Simulation summary

We ran HSE06 ΔSCF on r²SCAN geometries on an O atom (neighbours Ga at 1.80 Å (which has 4 O), In at 2.05 Å (5 O), In at 2.21 Å (6 O)) in amorphous indium gallium oxide with an atomic In:Ga ratio of 1:1 (defect-free, melt-quenched sample 8) (remark: not checked against measurements; a learned potential made the glass) and found that its ΔBE(O 1s) relative to the O mean in the defect-free film is -0.02 eV.
We ran rev-vdW-DF2 on Co(CO)$_3$(NO)* ⟶ Co(CO)$_2$(NO)* + CO* on Co/Si-terminated CoSi(100) with a prior CO areal density of 3.4 per nm² (1.17 nm² of surface per periodic cell) (remark: this method missed its lab check on clean surfaces' barriers; no saddle, as the path falls straight to the products; further bonds break past the saddle) and found that its energy of the highest point on the proposed path relative to the gas-phase reactant is -1.92 eV.
We ran r2SCAN meta-GGA on P-4m2 GaAlAs$_2$ doped with 1.4×10²¹ cm⁻³ Zn (12.5% of the Ga sites) (atomically ordered alloy, neutral dopants on a regular lattice, r2SCAN cell of the dopant-free crystal, SOC off) (remark: not checked against measurements) and found that its hole Fermi energy (E$_v$ − E$_F$) with the acceptors replaced by host atoms and their holes compensated by jellium is 0.285 eV.
We ran harmonic transition-state theory on RPBE//rev-vdW-DF2 on CH$_3$CHCHC(CH$_3$)O* dissociating to CH$_3$CCHC(CH$_3$)O* + H* on Al/Cu-terminated η2-CuAl(001) (b < c < a) and found that its log10 k$_{fwd}$ (s⁻¹) at 200 °C is 1.1, its log10 k$_{fwd}$ (s⁻¹) at 300 °C is 3.4, its log10 k$_{fwd}$ (s⁻¹) at 400 °C is 4.9, its log10 of the reverse rate coefficient in s⁻¹ per surface site at 300 °C, for unit coverages of the reacting species is 10.6 and its reactive sticking coefficient at 300 °C (log10) is -2.1.
When MoO$_2$Br$_2$(ads) → MoOBr$_2$(ads) + O(ads) on tetragonal MoSi$_2$(112) (Si termination, Si precoverage 16.9 nm⁻²) (1.24 nm² of surface per periodic cell) is calculated with harmonic transition-state theory on rev-vdW-DF2 (remark: this method missed its lab check on clean surfaces' barriers; the layer has a lower arrangement that the search missed; the barrier may be too high, as the path starts above the reactants' lowest state; the surface itself rearranges; counts from the reactant's rearranged layer; the top may be too high, as its layer is in a higher form than the reactant's; may be too fast, as any rise to the separated fragments isn't counted), the reactive sticking coefficient at 300 °C (log10) is 0.0.
When a Zn atom (bonded to 4 O; 3.46 Å from the defect) at an O vacancy holding one H (charge +1; as H on metal; the missing O was bonded to 2 Ga and 2 Zn; nearest metals Zn at 1.8 Å, Ga at 1.9 Å, Ga at 2.4 Å, Zn at 2.4 Å and Ga at 3.5 Å) in a-InGaZnO (In:Ga:Zn = 1:3:6) is calculated with r2SCAN meta-GGA (remark: not checked against measurements; a learned potential made the glass; without the cell's charged background, about 0.2 eV higher per unit of positive charge; with the core hole its sign may differ), the initial-state ΔBE(Zn 1s) vs. the Zn mean in the defect-free film is 0.01 eV and the initial-state Zn 1s core-level binding energy shift relative to the same atom in the defect-free structure is 0.04 eV.
We ran r²SCAN+rVV10//rev-vdW-DF2 on atomic H adsorbed on Si-terminated TaSi2(10-12) precovered with 5.2 Cl per nm² (1.53 nm² cell) (remark: the same calculation in rev-vdW-DF2 missed its lab check on clean surfaces) and found that its ΔE$_f$ (vs. H$_2$(g)) is -0.29 eV and its change in adsorption energy relative to the clean surface (positive = weaker binding) is 0.17 eV.
We ran HSE06 hybrid DFT on As on N's site next to Li on Ga's site in wurtzite GaN (space group P63mc) (charge -1, spin 1/2, about C3v symmetry, nucleus: Li with 3 N at 1.96 Å, 1 As at 2.39 Å and 3 Ga at 2.64 Å, part of the defect, 2.39 Å from the atom with the most spin) and found that its p contribution to the site's PAW-sphere spin magnetisation is 0.002 electrons.
When an O atom (bonded to 1 In and 3 Zn; 2.96 Å from the defect) (the lower in coupling of 2 such) at an O vacancy (charge +2; the missing O was bonded to 2 In and 2 Zn; nearest metals Zn at 2.3 Å, Zn at 2.4 Å, In at 2.4 Å, In at 2.7 Å and Zn at 2.9 Å) in amorphous indium zinc oxide with an atomic In:Zn ratio of 1:5 is calculated with HSE06 on r²SCAN geometries (remark: such values missed their lab check; a learned potential made the glass), the ¹⁷O QCC (C_Q) is -3.87 MHz.
We ran HSE06 ΔSCF on r²SCAN+rVV10 geometries on a surface In atom (bonded to 2 P, and to N of the adsorbate; 0.7 Å below the adsorbate-free surface's top heavy atom) beside reacted NF3 (split into N (on In and P), 2 × F (on P) and F (on In)) on clean InP(110) slab (areal coverage of 0.68 per square nanometer) (remark: its lab check passed, but had no case like this; its calibration, in a metal, may not carry over; other products may be lower) and found that its In 3d5/2 core ionization energy (relative to the vacuum level of the surface with no adsorbate, calibrated using one experimental peak) is 450.00 eV.
When decohesion at a (100) layer of germanium atoms substituting for molybdenum in Mo (space group Im$\bar{3}$m, no. 229) (2.52 Ge atoms/nm² (1 per 4 primitive surface cells), charge-neutral supercell, cleaved between atomic layers 1.58 Å apart, Ge on the relaxed cleavage surface) is calculated with r2SCAN meta-GGA (remark: r2SCAN probably overstates the clean faces' magnetism), the net Bader charge of germanium is -0.59 e, the shortest germanium-molybdenum distance is 2.717 Å and the Ge height above the topmost host atom is 0.15 Å.
We ran r2SCAN meta-GGA on an O atom (bonded to 4 Ga; 2.64 Å from the defect) at interstitial H (charge -1; as H on metal; nearest metals Ga at 1.6 Å, Ga at 1.9 Å, Ga at 2.9 Å, Ga at 3.0 Å and Ga at 3.4 Å) in amorphous Ga2O3 (remark: such values missed their lab check; a learned potential made the glass; usually not the lowest form at this charge; includes a lasting rearrangement of the glass; the sign means little, as η is near 1) and found that its ¹⁷O QCC (C_Q) is 1.88 MHz and its EFG asymmetry parameter η is 0.95.
We ran harmonic transition-state theory on RPBE//rev-vdW-DF2 on Si$_2$H$_6$ decomposition (Si$_2$H$_6$* → 2 SiH$_3$*) on Si-terminated NbSi$_2$(10$\bar{1}$2) predosed with 7.8 CH$_3$O per nm² (1.53 nm² of surface per periodic cell) (remark: the surface itself rearranges; the barrier may be too low, as DFT didn't follow the whole path) and found that its log10 of the reactive sticking coefficient at 300 °C, neglecting site blocking by the layer is -38.6.
When the bimolecular oxidative-addition reaction between MoBr$_4$(g) and HI(g) producing MoHBr$_4$I(g) is calculated with r²SCAN-D4 on a saddle from the learned potential OrbMol-v2 (remark: not checked against measurements; DFT didn't confirm this saddle), the relative electronic energy ΔE of the singlet TS (separated reactants as zero) is 71.1 kJ mol⁻¹ and the electronic energy of the transition state with respect to the separated reactants, triplet pathway is 118.4 kJ mol⁻¹.
We ran r²SCAN+rVV10 on the clean W(110) surface after uptake of 10.6 I atoms/nm² (simulation cell with a 0.85 nm² cross-section parallel to the surface) (remark: a rebuilt layer, which a real surface needn't reach) and found that its average Bader charge before modification on lifted surface W bonded to 5 added I is -0.07 e, its ⟨q$_{Bader}$⟩ after modification, lifted surface W bonded to 5 added I is 0.69 e, its pre-modification mean bond distance of intact back bonds to W for lifted surface W coordinated by 5 added I is 2.737 Å and its W–W distance following modification, averaged over the intact back bonds of a lifted surface W carrying 5 added I is 2.883 Å.
When a Fe atom occupying an Y lattice site ($\mathrm{Fe_{Y}}$) in cubic Y$_2$O$_3$ (space group Ia$\bar{3}$, no. 206) (charge -2, spin 3/2, on the Y site with 6 O at a mean 2.28 Å, about C1 symmetry, nucleus: Fe with 3 O at 1.96 to 2.14 Å, part of the defect and with the most spin) is calculated with DD-PBE0 on HSE06 geometries (remark: transition-metal guests' couplings missed their lab check; the orbital term is left out, and may be large), the isotropic ⁵⁷Fe hyperfine coupling constant A$_{iso}$ is -37.1 MHz and the anisotropic ⁵⁷Fe hyperfine coupling constant b (A∥ = a + 2b) is 6.68 MHz.
We ran r2SCAN meta-GGA on Si on Hf's site next to interstitial Li in monoclinic HfO2 (space group P21/c) (charge -1) (remark: such values missed their lab check, which had only other elements) and found that its Hf 4f binding energy shift relative to defect-free bulk in the initial-state approximation (single atom 3.1 Å from the defect centre) is -0.35 eV, its Hf 4f binding energy shift relative to defect-free bulk in the initial-state approximation (single atom 3.2 Å from the defect centre) is -0.40 eV, its hafnium 4f initial-state core-level shift (CLS) in binding energy with respect to the pristine crystal, for the one atom with the lower value among 2 inequivalent types 3.3 Å from the center of the defect is -0.40 eV, its Hf 4f BE(defective) − BE(pristine), initial state only, single atom, higher-valued of 2 kinds of site at 3.3 Å from the defect centre is -0.33 eV and its Hf 4f binding energy shift relative to defect-free bulk in the initial-state approximation (single atom 3.8 Å from the defect centre) is -0.12 eV.
We ran HSE06 hybrid DFT on C on O's site next to Y on Zr's site in monoclinic ZrO2 (space group P21/c) (charge +2, spin 1/2, on the O site with 3 Zr at a mean 2.09 Å, about C1 symmetry, nucleus: Zr with 6 O at 2.04 to 2.32 Å and 1 C at 2.54 Å, 2.54 Å from the atom with the most spin) (remark: the isotropic part is numerically unsure by about 3 MHz; the isotropic part lacks core polarization) and found that its smallest-magnitude principal value of the ⁹¹Zr hyperfine tensor is -34.7 MHz, its A(⁹¹Zr) principal value (middle in magnitude) is -35.1 MHz and its zirconium-91 principal hyperfine coupling (largest in magnitude) is -56.8 MHz.
When the reaction AlCH3(g) + H* → AlH(CH3)* (insertion in a surface bond) at a surface In atom on H-passivated InN(0001) (H on 3 of every 4 surface atoms, 1.30 nm² slab cell) is calculated with r²SCAN+rVV10 (remark: a carrier lies partly on the slab's underside), the TS distance between the Al and In atoms that become bonded is 2.77 Å, the TS distance between the Al and H atoms that become bonded is 1.59 Å, the TS bond length of the In–H bond that is cleaved is 3.23 Å and the lower bound on ν$_{imag}$ at the transition state is 221 1/cm.
When an O atom (bonded to 2 Ga and 1 Zn; to 3 Ga and 1 Zn without the defect; 3.37 Å from the defect) at an O vacancy holding one H (charge -1; as H on metal; the missing O was bonded to 1 In, 2 Ga and 1 Zn; nearest metals Ga at 1.7 Å, Zn at 2.1 Å, In at 2.3 Å, Ga at 2.6 Å and Ga at 3.4 Å) in a-InGaZnO (In:Ga:Zn = 1:4:1) is calculated with r2SCAN meta-GGA (remark: such values missed their lab check; a learned potential made the glass; metals trap two of the electrons, and in HSE06 such forms are almost never as stable as charge +1; includes a lasting rearrangement of the glass; the sign means little, as η is near 1), the ¹⁷O QCC (C_Q) is 3.73 MHz and the EFG asymmetry parameter η is 0.97.
We ran HISS on a Sc atom occupying a Mg lattice site ($\mathrm{Sc_{Mg}}$) in rocksalt MgO (μ$_{tot}$(q = +1) = 0 μB, μ$_{tot}$(q = 0) = 1 μB) (remark: the carrier changes its orbital on the way; from an extrapolated curve; such barriers missed their lab check, and real ones can be far lower) and found that its electron capture barrier E$_b$ (classical, CCD, initial charge state q = +1) is 0.03 eV.
We ran G0W0@ωB97X-D3(BJ)//ωB97X-D3(BJ) on gaseous GeMe3(NCO) (name: (isocyanato)trimethylgermane) and found that its ionization energy of occupied level 7, counted from the highest, degenerate levels grouped is 15.3 eV, its ionization energy of occupied level 8, counted from the highest, degenerate levels grouped is 16.7 eV and its ionization energy of occupied level 9, counted from the highest, degenerate levels grouped is 18.7 eV.
We ran r2SCAN meta-GGA on a Ga atom (bonded to 4 O; 3.14 Å from the defect) at an O vacancy holding two H (charge 0; as two H on metals; the missing O was bonded to 2 In and 1 Ga; nearest metals Ga at 2.0 Å, In at 2.0 Å, In at 2.2 Å, Ga at 3.2 Å and Ga at 3.4 Å) in amorphous In-Ga-Zn oxide (In:Ga:Zn = 3:2:1) (remark: not checked against measurements; a learned potential made the glass; with the core hole its sign may differ) and found that its initial-state ΔBE(Ga 1s) vs. the Ga mean in the defect-free film is 0.07 eV and its initial-state Ga 1s core-level binding energy shift relative to the same atom in the defect-free structure is 0.05 eV.
When OH adsorbed on bare TaC(100) (coverage 0.78 per nm², intact) is calculated with RPBE (remark: the same calculation in r2SCAN+rVV10 missed its lab check), the energy of adsorption, negative when adsorption is favorable is -3.66 eV.